- bare amorphous InGaZnO4, Cl atom (in Cl3Si; bonded to Si; one of 2 alike) of reacted SiCl4 (split into Cl3Si (on O and Zn) and Cl (on Ga)), coverage 0.86 per nm²: r2SCAN on r2SCAN+rVV10 geometries (remark: one small patch, and a learned potential made the glass; other products may be lower) Bader charge of Cl (ground state) -0.72 e, Bader charge of Cl (with the core hole, counting its charge) 0.04 e, adsorbate's gain of Bader electrons with the core hole (which overstates the charge transfer) 0.13, range of the initial-state Cl 2p3/2 shifts over the like atoms (highest less lowest) 0.07 eV
- uncovered (0001) face of ruthenium, Cl atom (in C10H10ClHf; bonded to Hf, and to Ru of the surface) of reacted HfCp2Cl2 (split into C10H10ClHf (on Ru) and Cl (on Ru)), coverage 0.99 per nm²: r2SCAN on r2SCAN+rVV10 geometries (remark: other products may be lower) Bader charge of Cl (ground state) -0.61 e, Bader charge of Cl (with the core hole, counting its charge) -0.07 e, adsorbate's gain of Bader electrons with the core hole (which overstates the charge transfer) 0.64
- TiN(001)/a-HfO2/TiN(001) stack with 5.2 extra O atoms per nm², added Cl atom (bonded to 1 Ti at 2.42 Å and 2 Hf at 2.76 to 2.99 Å; 2.3 Å into the amorphous HfO2 from the electrode's outer plane) at Cl on O's site (2.3 Å into the amorphous HfO2 from the electrode's outer plane) in a stack: r²SCAN (remark: one small model of the interface; the stack has a lower, rebuilt form) Bader charge of Cl (ground state) -0.70 e, gain of electrons on the atom with a core hole (in the bands within about 1 eV of the Fermi level) 0.00
- OH-terminated m-ZrO2(-111) (4.5 bridging OH nm⁻²), Cl atom (in C3H7Cl2Si; bonded to Si, and to Zr of the surface; Cl-Si 2.20 Å, Cl-surface Zr 2.74 Å) of reacted Si(nPr)Cl3 (split into C3H7Cl2Si (on O and Zr) and Cl (on Zr)), coverage 0.75 per nm²: r2SCAN on r2SCAN+rVV10 geometries (remark: other products may be lower) Bader charge of Cl (ground state) -0.74 e, Bader charge of Cl (with the core hole, counting its charge) -0.01 e, adsorbate's gain of Bader electrons with the core hole (which overstates the charge transfer) 0.18